Calculated properties

When ordered Mg₀.₁₂₅Hg₀.₁₂₅Zn₀.₇₅Se₀.₁₂₅S₀.₁₂₅Te₀.₇₅ [No. 8] is calculated with HSE06, the cell volume per atom is 28.2 Å³ per atom. We ran r2SCAN+SOC on the Cu₄RhZn₅ (101) surface [No. 123] (5.8-Å-thick slab) and found that its D(E) averaged from about 0.2 eV below to about 0.2 eV above EF is 0.393 states/eV per atom. When a neutral vacant Pt site (site 5 of 5) in Cu₄Pt₅ [No. 1] (36 atoms per supercell) is calculated with r2SCAN, the mean outward relaxation of the nearest neighbours around the defect is -0.049 Å and the largest displacement of a host atom is 0.083 Å. When Mo₂NbTa₂W₂ [No. 38] is calculated with HSE06, the D(E) averaged from about 0.4 eV below to about 0.4 eV above EF is 0.522 states/eV per atom and the Ta₃W₂Mo₂–Nb₃W₂Mo₂ mixing energy (Fmmm endmembers as reference) is -0.148 meV/atom. We ran HSE06 on Co4NiPtAl6 [C2/m] and found that its calculated energy band gap is 0.00 eV. We ran PBEsol on ordered Sn₀.₅Ge₀.₂₅Si₀.₂₅O₂ [No. 5] and found that its formation energy from the elements is -1.82 eV/atom. We ran r2SCAN on substitutional C on the B site in B₂GaTa₅ [No. 69] (substituted fraction x = 1/8) and found that its D(E) averaged from about 0.4 eV below to about 0.4 eV above EF is 0.401 states/eV per atom. We ran PET-OMat-S (machine-learned potential) on N substituting for C (site 3 of 3) in Ti5RuAlC3 [R3m] (1 in 12) and found that its substitutional energy is -2.03 eV.